DFT results

crystal	system	functional	remark	BE(Si 2p3/2) relative to the Fermi edge with single-line experimental calibration [eV]	ΔE_B(Si 2p3/2) relative to the substrate line [eV]
bare CoSi2(111), ending in a Si-Co-Si trilayer	surface Si atom (bonded to 3 Co and 2 Si, and to Br and Ti of the adsorbate; 0.1 Å below the adsorbate-free surface's top heavy atom; one of 2 alike) beside intact adsorbed TiBr4, coverage 0.91 per nm²	PBEsol ΔSCF on r2SCAN+rVV10 geometries	its lab check passed, but had no case like this; partly dissociated, with a bond stretched by over 18%; at best metastable, as a reacted form is lower	99.49	-0.09